First-principles data

Q: What does PBEsol give for tetragonal TaPdNi2Ge2 in P4mm (remark: without LO-TO splitting)?
A: The highest phonon wavenumber at q = 0 (without LO–TO splitting) is 286 1/cm.

Task: estimate the PBEsol result for Sc2CuGa3 in P3m1.
Answer: atomic volume 16.8 A^3/atom

Task: estimate the r2SCAN+rVV10 result for CaNi2AgZn2 in P-3m1.
Answer: ΔH_f -0.08 eV atom⁻¹

Q: What does SevenNet-l3i5 (machine-learned potential) give for orthorhombic Ti3MoCN3 in Pmm2?
A: The G_VRH is 76.25 GPa, the E_VRH is 209.4 GPa, the ν_VRH is 0.373, the longitudinal wave velocity of the polycrystalline aggregate is 7.852 km s⁻¹, the polycrystalline transverse sound velocity is 3.529 km s⁻¹ and the elastic Debye temperature θ_D is 550.9 K.